Task: estimate the HSE06 ΔSCF on r²SCAN geometries result for the complex formed by chlorine on the oxygen site and hydrogen at an interstitial site in baddeleyite (ZrO2) (charge 0, on the O site with 3 Zr at 2.05 to 2.16 Å, atom: Zr with 6 O at 2.05 to 2.35 Å, 1 H at 2.14 Å and 1 Cl at 2.77 Å, 2.1 Å from the defect) (remark: such values missed their lab check, which had only other elements).
Answer: Zr 3d core-level shift relative to the perfect crystal 0.17 eV

Task: estimate the PBEsol ΔSCF on r²SCAN geometries result for lanthanum on the hafnium site in ordered Hf0.5Zr0.5O2 in Pc, monoclinic (polar orthorhombic phase, Hf and Zr in alternate (001) planes, charge -1, atom: Zr with 7 O at 2.02 to 2.35 Å, 3.7 Å from the defect) (remark: such values missed their lab check, which had only other elements).
Answer: Zr 3d core-level shift relative to the perfect crystal -0.30 eV

Task: estimate the PBEsol ΔSCF on HSE06 geometries result for a Zr atom (bonded to 6 O at 1.97 to 2.14 Å; 1.1 Å into the amorphous ZrO2 from the interface) in a stack of amorphous Al2O3 with an amorphous ZrO2 overlayer (remark: atoms' shifts narrowly missed their lab check; one small model of the interface).
Answer: Zr 3d binding energy shift relative to the average inside the amorphous ZrO2 -0.11 eV, initial-state component of the zirconium 3d chemical shift from the mean peak position inside the amorphous ZrO2 -0.32 eV and Zr 3d binding-energy shift due to final-state effects (reference: average line inside the amorphous ZrO2 film) 0.21 eV

Task: estimate the HSE06 ΔSCF result for a Zr atom (bonded to 7 O at 2.09 to 2.32 Å; 3.8 Å from the defect's centre; 3.6 Å into the orthorhombic Hf0.5Zr0.5O2 from the interface) at interstitial H (charge +1; 2.2 Å into the orthorhombic Hf0.5Zr0.5O2 from the interface) in a stack of orthorhombic Hf0.5Zr0.5O2(100) on amorphous SiO2 (remark: atoms' shifts narrowly missed their lab check; one small model of the interface; the alloy is an ordered stand-in).
Answer: core-level Zr 3d binding-energy shift (relative to the mean line inside the orthorhombic Hf0.5Zr0.5O2 without the defect) 0.17 eV

Q: What does HSE06 ΔSCF give for a Zr atom (bonded to 7 O at 2.05 to 2.27 Å; 6.3 Å into the monoclinic ZrO2 from the interface) in a stack of monoclinic ZrO2(001)/amorphous SiO2 stack (remark: atoms' shifts narrowly missed their lab check; one small model of the interface)?
A: The Zr 3d core-electron binding energy (CEBE) minus its mean inside the monoclinic ZrO2 is 0.06 eV.

Q: What does r²SCAN ΔSCF give for a Zr atom (bonded to 7 O at 1.99 to 2.79 Å; bonded to the added O; 3.6 Å into the amorphous ZrO2 from the electrode's outer plane) at interstitial O (1.7 Å into the amorphous ZrO2 from the electrode's outer plane) in a stack of amorphous ZrO2 sandwiched between TiN(001) electrodes with 5.2 additional O atoms/nm² (remark: atoms' shifts narrowly missed their lab check; one small model of the interface; includes a wider rearrangement of the stack; atoms move off their sites; the shift's zero is unsure by a few tenths of an eV)?
A: The ΔBE(Zr 3d) vs. the defect-free a-ZrO2 average at 3–5.5 Å from the metal is -0.52 eV.

Q: What does PBEsol ΔSCF on r²SCAN geometries give for the complex formed by carbon on the oxygen site and zirconium on the hafnium site in monoclinic HfO2 in P2_1/c, monoclinic (charge -2, on the O site with 4 Hf at 2.14 to 2.25 Å, atom: Zr with 6 O at 2.09 to 2.29 Å and 1 C at 2.10 Å, part of the defect) (remark: such values missed their lab check, which had only other elements)?
A: The Zr 3d XPS chemical shift vs. Zr on the Hf site (q = 0) is -1.59 eV.